Relaxed structures from a DFT study of the aqueous cleavage of the Si-N bond of Si(OSiH3)2(OH)-NHSiH3 (a cluster model of silicon oxynitride) by HF; 3 further explicit waters

They can include metastable forms and fragments. Learned potentials proposed many of the starting structures.

The reactants' complex (1 F, 18 H, 1 N, 6 O and 4 Si atoms, singlet), relaxed in B3LYP-D4 in a continuum of water:
30
pbc="F F F"
O -1.278 1.181 0.317
Si 0.301 0.831 0.064
O 1.244 2.137 0.317
Si 2.342 3.162 -0.36
O 0.413 0.457 -1.52
Si 0.812 -0.675 -2.643
N 0.851 -0.396 1.105
Si 2.388 -0.512 1.896
F -1.484 -2.321 1.553
O -2.966 -0.074 -1.459
O -1.979 -2.441 -0.781
O -2.436 0.108 2.455
H -1.696 0.879 1.173
H 3.33 3.526 0.68
H 1.65 4.383 -0.84
H 3.026 2.501 -1.497
H 1.904 -0.14 -3.49
H -0.371 -0.958 -3.488
H 1.264 -1.92 -1.978
H 0.187 -1.147 1.309
H 2.633 -1.934 2.239
H 2.461 0.288 3.148
H 3.458 -0.022 0.991
H -1.72 -2.385 0.536
H -2.385 0.484 -0.888
H -2.74 0.174 -2.369
H -2.635 -3.132 -0.97
H -2.385 -1.576 -1.089
H -2.043 0.334 3.313
H -2.148 -0.812 2.276
